Compound	Symmetry	Functional	Result
Er$_{5}$(BO$_{3}$)$_{2}$F$_{9}$	C2/c, monoclinic	r2SCAN	electron density-of-states effective mass 0.95 m0; effective conduction band density of states (300 K) 2.3e+19 cm^-3; energy distance from the lowest conduction band to the next 0.36 eV; hole effective mass m$_{p}$* 6.5 m0; DOS effective mass m*$_{DOS}$ (holes) 12 m0; valence-band effective DOS at 300 K 1e+21 cm^-3
Ba$_{4}$AgGe$_{3}$	Pmm2, orthorhombic	r2SCAN	mean net atomic charge of Ba from Bader analysis 1.15 e; mean net atomic charge of Ag from Bader analysis -0.95 e; mean net atomic charge of Ge from Bader analysis -1.22 e
SrSn3Se4	Pm	r2SCAN+rVV10	ratio of bulk to shear moduli (K/G) 1.70; compressional wave velocity 3.23 km/s; speed of sound (transverse waves) 1.86 km/s; average sound speed v$_{avg}$ 2.06 km/s; Debye temperature (Θ$_{D}$) 203 K; minimum lattice thermal conductivity κ$_{min}$ 0.42 W/m-K
MnPd6Zn3	P21/m	r2SCAN	volume 14.3 A^3/atom
HgCd$_{4}$Cl$_{8}$	C2/m, monoclinic	r2SCAN+rVV10 shifted to the HSE06 gap	refractive index n in the crystallographic c direction at λ = 589 nm 1.97; index of refraction for 589 nm light polarized perpendicular to the bc-plane 1.99; index of refraction along b at a wavelength of 589 nm 2.02
VRuIr$_{6}$	P4/mmm, tetragonal	r2SCAN	Re ε$_{r}$ at 633 nm wavelength -10; dielectric loss factor ε″ at 633 nm wavelength 44
Sr$_{2}$IrN$_{2}$	I4/mmm, tetragonal	r2SCAN	magnitude of e²qQ/h at the N site 2.98 MHz; highest zero-field quadrupole resonance frequency of the N nuclei 2.23 MHz
CaTi$_{2}$O$_{4}$	Pnma, orthorhombic	r2SCAN+U	formation enthalpy -3.27 eV atom⁻¹
Sr$_{3}$Sc$_{2}$O$_{5}$Te	P4/mmm, tetragonal	r2SCAN	bulk modulus B 84.4 GPa
Gd$_{2}$Be$_{2}$GeSi	P$\bar{6}$m2, hexagonal	r2SCAN	Ge 4p PDOS per atom integrated over occupied states 2.9; occupied Ge 4p band centre relative to E$_{F}$ -2.78 eV; Si 3p PDOS per atom integrated over occupied states 2.9; occupied Si 3p band centre relative to E$_{F}$ -2.75 eV
Pt9CuSb2	P4/mmm	r2SCAN	D(E$_{F}$) 0.50 per eV per atom
HfV2B6	P6/mmm	r2SCAN	volume 8.5 A^3/atom
Bi$_{2}$Cu$_{2}$ScO$_{4}$S$_{2}$	I4/mmm, tetragonal	r2SCAN+rVV10	D(E$_{F}$) 0.22 per eV per atom
PaSc$_{3}$Tc$_{3}$	R3m, rhombohedral	r2SCAN	V$_{zz}$(Sc) 4.04 ×10²¹ V/m²; η of the EFG at Sc 0.21; magnitude of e²qQ/h at the Sc site 21.5 MHz; highest zero-field quadrupole resonance frequency of the Sc nuclei 4.58 MHz; V$_{zz}$(Tc) 14.9 ×10²¹ V/m²; η of the EFG at Tc 0.16
CaCuMg$_{6}$O$_{8}$	P4/mmm, tetragonal	HSE06	maximum absolute site-projected moment within Cu spheres 0.76 μ_B
Cs$_{2}$TaI$_{2}$Br$_{4}$	I4/mmm, tetragonal	r2SCAN+rVV10	volume 37.0 A^3/atom
Sr$_{2}$Pt$_{4}$P$_{3}$	I$\bar{4}$m2, tetragonal	r2SCAN	elastic modulus c$_{11}$ 189 GPa; elastic modulus c$_{12}$ 85.8 GPa; elastic modulus c$_{13}$ 93.8 GPa; elastic modulus c$_{33}$ 229 GPa; elastic modulus c$_{44}$ 48.0 GPa; elastic modulus c$_{66}$ 10.2 GPa
ordered Ag$_{2}$Te$_{0.75}$Se$_{0.25}$	P1, triclinic	r2SCAN	elastic modulus c$_{24}$ 3.1 GPa; elastic modulus c$_{25}$ 5.0 GPa; elastic modulus c$_{26}$ -2.8 GPa; elastic modulus c$_{34}$ 1.4 GPa; elastic modulus c$_{35}$ 4.5 GPa; elastic modulus c$_{36}$ -1.5 GPa
Hg$_{2}$SnS$_{2}$Br$_{2}$	P2$_{1}$/c, monoclinic	r2SCAN+rVV10	ratio of bulk to shear moduli (K/G) 2.60; compressional wave velocity 2.39 km/s; speed of sound (transverse waves) 1.21 km/s; average sound speed v$_{avg}$ 1.35 km/s; Debye temperature (Θ$_{D}$) 133 K; minimum lattice thermal conductivity κ$_{min}$ 0.29 W/m-K
Hf$_{2}$Rh$_{5}$Sb	Pbam, orthorhombic	r2SCAN	worst-axis resistivity scaling figure of merit ρ$_{0}$ × λ 285 ×10⁻¹⁶ Ω m²
YMg$_{2}$Rh$_{4}$Sn	R$\bar{3}$m, rhombohedral	r2SCAN	formation enthalpy -0.70 eV atom⁻¹
Rb2EuI4	Pbam	r2SCAN+rVV10	V$_{zz}$(Rb) -2.07 ×10²¹ V/m²; η of the EFG at Rb 0.89; magnitude of e²qQ/h at the Rb site 6.69 MHz; highest zero-field quadrupole resonance frequency of the Rb nuclei 3.76 MHz; V$_{zz}$(Eu) -6.48 ×10²¹ V/m²; η of the EFG at Eu 0.79
ordered SrTe$_{0.75}$Se$_{0.25}$	P2/c, monoclinic	r2SCAN+rVV10	shortest Sr–Se bond length 3.19 Å; shortest Sr–Te bond length 3.26 Å
La$_{3}$Zn$_{3}$Ge$_{2}$SbO$_{14}$	P321, trigonal	r2SCAN	modulus of rigidity (G) 38.8 GPa; Young's modulus E 105 GPa; negative ratio of transverse to axial strain 0.35; mass per unit volume 5.83 g cm⁻³; bulk modulus B 116 GPa; A$_{U}$ 0.37